Computed values

When amorphous Ga59Sn41 oxide is calculated with r2SCAN+rVV10 (remark: a learned potential made the glass), the specific heat capacity in the harmonic approximation at 100 K is 0.176 kJ/(kg K), the specific heat capacity in the harmonic approximation at 150 K is 0.265 kJ/(kg K), the specific heat capacity in the harmonic approximation at 200 K is 0.336 kJ/(kg K), the specific heat capacity in the harmonic approximation at 250 K is 0.389 kJ/(kg K), the specific heat capacity in the harmonic approximation at 300 K is 0.429 kJ/(kg K) and the specific heat capacity in the harmonic approximation at 400 K is 0.481 kJ/(kg K).